Simulation summary

[GGA-PBEsol] OH-terminated α-cristobalite SiO2(101) with 4.9 single Si-OH groups per nm², band of the Si-O stretch of OH bonded to Hf and Si (mixed with the torsion of OH bonded to Si; 2 modes per cell) at the reacting site before the step Hf-O-H* + TiCl4 → Hf-O-TiCl3* + HCl (earlier: HfCl4 binds at O-H and loses Cl as HCl, then H2O replaces the grafted group's Cl with OH, releasing HCl (three times)), 1.6 nm² surface cell: mean length of the stretching bonds = 1.679 Å